ZnAl2O4 spinel (Fd-3m), S substituting for O, 1 in 16
functional: r²SCAN+D4
substitution energy E_sub: 4.88 eV

Ga4GeSb2Te (I-42m), Cd dopant on a Ga site (Cd_Ga), on 1 of 16 sublattice sites
functional: HSE06
remark: doubtful: it includes the strain energy of another functional's geometry
substitution energy E_sub: 0.91 eV

Cs2Ca2PAs (P4mm), Ag dopant on a Ca site (Ag_Ca), on 1 of 8 sublattice sites
functional: optB88-vdW
remark: doubtful: it includes the strain energy of another functional's geometry
substitution energy E_sub: 2.70 eV

Sr2ZnS3 (Pnma), Cd dopant on a Zn site (Cd_Zn), on 1 of 8 sublattice sites
functional: HSE06
remark: doubtful: it includes the strain energy of another functional's geometry
substitution energy E_sub: 0.60 eV